Calculations on a free-standing 0.7 nm thick (10-10) film of Ru [P63/mmc] (6 atomic layers, both faces Ru-terminated and cut 0.78 Å above the next layer, with 8.7 H atoms/nm² adsorbed in an ordered layer on the top face) with r²SCAN (remark: magnetic here, unlike the bulk, perhaps spuriously; functionals differ widely on its moments) yield a maximum magnetic moment per atomic site of 0.34 μB, a lowest site magnetic moment (largest moment taken as positive) of -0.02 μB and a summed site magnetic moments Σm_i per 7-atom cell of 0.55 μB.